formula & symmetry & system & functional & remark & result & experiment \\
\hline
Mg₇Zn₈Os(CO₃)₁₆ & R3̄ & - & HSE06 & - & calculated VBM–CBM gap 2.77 eV & - \\
CsCa₄Ta₄VO₁₆ & P2₁/c & - & r²SCAN & - & mass per unit volume 6.36 g/cm3; energy above the convex hull of competing phases 3 meV per atom; cohesive energy per atom 6.68 eV atom⁻¹ & - \\
RaSr2(O2)3 & P-1 & - & derived from HSE06, and from the study of self-trapping (r²SCAN, with the carrier's self-interaction removed), with any spin-orbit correction & - & calculated band gap (including any spin-orbit correction) minus the self-trapped hole level depth 1.97 eV & - \\
Sc₃Zr₇Pt₇Au₃Pb₇Sn₃ & R3m & - & r²SCAN+rVV10 & - & bulk modulus 127 GPa & - \\
ScVO₄(001) surface & C2/m & - & r²SCAN+rVV10 & from the mean of two faces 0.6 eV apart & ionisation energy I at the semilocal level 8.04 eV; EA (semi-local DFT) 4.83 eV & - \\
HfSn₂O₆(010) surface & Cmmm & - & r²SCAN & - & surface energy per unit area 1.32 J/m2 & - \\
Y5AlSi6O21 & P1 & - & PBE0 & - & calculated direct gap Eg^dir 7.26 eV; mass per unit volume 4.04 g/cm3; energy above the convex hull of competing phases 77 meV per atom & - \\
Cs2InGaF6 & R3 & - & r²SCAN+rVV10 & - & atomic volume 19.9 Å3/atom & - \\
RuGe(100) surface & Pm3̄m & - & r²SCAN & - & surface energy per unit area 1.36 J/m2 & - \\
CoTe₃(102̄) surface & P2₁/c & no spin & r²SCAN+rVV10 & - & E_vac − EF 4.57 eV & - \\
Mg₂ZnO₃ & Cmc2₁ & - & HSE06 & - & calculated direct gap Eg^dir 4.29 eV; mass per unit volume 3.79 g/cm3; energy above the convex hull of competing phases 57 meV per atom & - \\
ScGe₂VSe₆(102) surface & F222 & - & r²SCAN+rVV10 & - & E_vac − EF 5.19 eV & - \\
LaCrTeO6 & P-31c & - & r²SCAN & - & atomic volume 13.4 Å3/atom & - \\
rock-salt AgCl & Fm-3m & - & r²SCAN & - & mass per unit volume 5.58 g/cm3; cohesive energy per atom 2.71 eV atom⁻¹ & density = 5.55 g/cm³ (cerargyrite, 298 K), cohesive energy = 127 kcal/mol \\
HgIr2Se4 & P21/m & - & r²SCAN & - & formation enthalpy -0.28 eV atom⁻¹ & - \\
ordered MgTe₀.₂Se₀.₆S₀.₂(322̄) surface & P1 & - & r²SCAN & - & surface energy per unit area 0.52 J/m2 & - \\
Ba₂HfTe₄ & Pbam & - & r²SCAN+rVV10 & - & mass per unit volume 6.08 g/cm3; energy above the convex hull of competing phases 75 meV per atom; cohesive energy per atom 4.56 eV atom⁻¹ & - \\
AlAsO3 & R-3 & - & HSE06 & - & calculated direct gap Eg^dir 6.13 eV; mass per unit volume 3.44 g/cm3; energy above the convex hull of competing phases -6 meV per atom & - \\
Ta₄CN₃(202̄3) surface & P6̄m2 & - & r²SCAN & - & surface energy per unit area 2.94 J/m2 & - \\
Ta₃W & Immm & - & r²SCAN & - & mass per unit volume 17.30 g/cm3; energy above the convex hull of competing phases -2 meV per atom; cohesive energy per atom 8.02 eV atom⁻¹; D(EF) 0.86 per eV per atom & - \\
NaNb6Ge6Sb6 & I4/mmm & - & r²SCAN+rVV10 & - & Wulff shape elongation 1; flatness of the crystal's equilibrium form 2.64; Wulff area fraction of the main facet family 53 %; surface energy weighted by Wulff facet area fractions 0.95 J/m2; formation energy of a 5 nm nanoparticle -0.198 eV atom⁻¹; Wulff shape sphericity Ψ 0.79 & - \\
Li₂PtSb(221) surface & F4̄3m & - & r²SCAN+rVV10 & - & surface energy per unit area 0.89 J/m2 & - \\
PdZnAl₄As₄ & I4̄ & - & DD-r²SCANH with spin-orbit coupling & - & calculated VBM–CBM gap 1.44 eV & - \\
GdGa23B8N32 & P1 & (012) surface & r²SCAN & may be polar & surface energy per unit area 1.76 J/m2 & - \\
orthorhombic LaGaO₃ & Pnma & - & DD-RSH-CAM with spin-orbit coupling & - & calculated VBM–CBM gap 6.47 eV & band gap = 4.4 eV (orthorhombic perovskite) \\
KSn₆Ge₂₄MoTe₃₂(101̄1) surface & R3m & - & r²SCAN+rVV10 & - & surface energy per unit area 0.31 J/m2 & - \\
NiTe₃(022̄1) surface & P3̄m1 & no spin & r²SCAN+rVV10 & - & surface energy per unit area 0.38 J/m2 & - \\
NaAgAl₂(CO₃)₂(OH)₄(101̄) surface & C2/m & - & r²SCAN & may be polar & surface energy per unit area 0.63 J/m2 & - \\
monoclinic Sr₂CdWO₆(010) surface & - & - & r²SCAN & - & ionization potential 6.15 eV & - \\
Al3SbTe3 & Pmn21 & - & r²SCAN+rVV10 & - & mass per unit volume 4.48 g/cm3; cohesive energy per atom 3.47 eV atom⁻¹ & - \\
Cu₄Mg₈Al₃SiSe₁₆ & P4̄2m & - & r²SCANh & - & formation enthalpy -1.06 eV atom⁻¹ & - \\
Ta2WAgP2S2 & P-6m2 & - & GGA-PBEsol & - & magnetization M 0.00 μ_B/atom & - \\